Simulation summary

* cubic Mg₃SnO (magnesium tin oxide) (space group Pm3̄m, No. 221): DFT-LDA ΔE_f -1.25 eV per atom
* orthorhombic Fe-Pt-Pd-Ni compound Fe₂PtPd₃Ni₆ (space group Pmm2, No. 25): MACE-MPA-0 (machine-learned potential) V/N 12.8 Å³ per atom
* monoclinic Ag-Au-Cu-Al compound AgAuCu₃Al₅ (space group Cm, No. 8), -3% biaxial strain in the (100) plane: DFT (PBE) maximum distance from Al to its first-shell neighbors 3.183 Å, relative change in the (100) interplanar spacing 2.350 %
* tin(II) sulfide (SnS), isolated sheet: PW91 calculated minimum direct band gap 1.752 eV